First-principles data

PBEsol on HSE06 geometries run on θ-Al2O3 (C2/m), Si on Al's site next to interstitial H, charge +1, spin 1/2, on the Al site with 4 O at a mean 1.77 Å, about C1 symmetry, nucleus: O with 1 Si at 1.66 Å and 2 Al at 1.81 to 1.91 Å, 2.47 Å from the atom with the most spin (remark: this charge is never the stable one) finished: isotropic ¹⁷O HFCC = -41.4 MHz, uniaxial hyperfine constant b of the oxygen-17 nucleus (A∥ = a + 2b) = -8.52 MHz, nuclear quadrupole coupling constant of ¹⁷O = 4.40 MHz, integrated spin magnetization in the atom's Voronoi volume = 0.054 electrons
DD-PBE0 on HSE06 geometries run on monoclinic HfO2, magnesium-nitrogen pair (MgHf–NO), charge 0, spin 1/2, on the O site with 3 Hf at a mean 2.08 Å, about C1 symmetry, nucleus: O with 1 N at 1.37 Å, 1 Mg at 2.16 Å and 1 Hf at 2.19 Å, 1.37 Å from the atom with the most spin finished: isotropic ¹⁷O HFCC = -17.4 MHz, uniaxial hyperfine constant b of the oxygen-17 nucleus (A∥ = a + 2b) = -32.9 MHz, nuclear quadrupole coupling constant of ¹⁷O = -12.4 MHz, integrated spin magnetization in the atom's Voronoi volume = 0.180 electrons
r²SCAN on HSE06 geometries run on monoclinic ZrO2 (P2_1/c), zirconium-site platinum (PtZr), charge -1, spin 1/2, about C1 symmetry, nucleus: O with 1 Pt at 1.98 Å and 2 Zr at 2.02 to 2.15 Å, 1.98 Å from the atom with the most spin (remark: this charge is never the stable one; in a test radical the isotropic part was over 25% off the all-electron value) finished: isotropic ¹⁷O HFCC = -8.15 MHz, uniaxial hyperfine constant b of the oxygen-17 nucleus (A∥ = a + 2b) = -2.06 MHz